formula; symmetry; case; functional; result
rhodium boride Rh4B3; R-3m; -; DFT (r2SCAN); "reflectance dip wavelength 410 nm; reflectance R(λ_dip) 43 %"
copper tin antimonide CuSn2Sb3; Cc; Mössbauer hyperfine parameters of 119Sn; r2SCAN+rVV10; site-averaged isomer shift δ_IS (CaSnO3 or SnO2 reference) 2.10 mm/s
barium strontium oxide BaSr2O3; Immm; -; DFT (r2SCAN); "C11 151 GPa; C12 47.8 GPa; C13 56.9 GPa; C22 160 GPa; C23 50.5 GPa; C33 152 GPa"
Y-Mg-Zn compound Y2MgZn6; P-3m1; -; DFT (r2SCAN); "zinc electric field gradient (V_zz) 2.77 ×10²¹ V/m²; electric field gradient asymmetry η at the zinc nucleus 0.72; magnitude of e²qQ/h at the Zn site 8.18 MHz; maximum zinc nuclear quadrupole resonance (NQR) frequency 2.27 MHz"